First-principles data

PBEsol gives ordered In$_{0.5}$Ga$_{0.5}$AlO$_3$ (#8) a static dielectric constant ε$_0$ of 10.4.
SevenNet-0 (machine-learned potential) gives the (001) surface of WCr$_2$Si$_6$ (#21) (6.4 Å film) a specific surface energy of 1.61 J/m2.
PBE predicts that the (100) surface of Zr3Ti2N5 (C2/m) (3.5 Å film) has a work function of 3.27 eV.
SevenNet-0 (machine-learned potential) predicts that the (100) surface of PdNiGe$_2$ (#31) (7.0 Å film) has a specific surface energy of 0.86 J/m2.